Computed values

| Compound | Case | Method | Remark | Lower limit of log10 of the uptake-rate ratio Ru(0001)/HfO₂ at 150 °C | Lower limit of log10 of the uptake-rate ratio Ru(0001)/HfO₂ at 250 °C | log10(uptake rate on Ru(0001) / uptake rate on HfO₂) at 150 °C, upper limit | log10(uptake rate on Ru(0001) / uptake rate on HfO₂) at 250 °C, upper limit |
|---|---|---|---|---|---|---|---|
| clean Ru(0001) surface versus an a-HfO₂ surface with 6.7 OH groups per nm² | initial uptake of tricarbonyl(trimethylenemethane)ruthenium after the inhibitor acetylacetone (enol) (100 Pa; a layer with a one-molecule gap in each cell wherever it stays), under 10 Pa of precursor | transition-state theory on rev-vdW-DF2//r2SCAN+rVV10 (no better than guessing on published processes) | this method missed its lab check on sticking probabilities; first steps on ideal surfaces, not a film's selectivity; one patch of a glass that a learned potential made; the limits are for a further step that takes 1 s or no time; this approach missed its lab check on selectivity; uptake on HfO2 may be too high; uptake on Ru(0001) is rough | 24.2 | 19.7 | 26.7 | 21.5 |